Compound  Symmetry  Method  Bulk modulus K [GPa]
T2-MgAl2C2  -  r²SCAN+rVV10  145
Ca2Ni3Si5  Ibam  DFT (r2SCAN)  117
Cu15Ge4  I-43d  DFT (r2SCAN)  147
Na2Mg5(PO4)4  P-1  DFT (r2SCAN)  87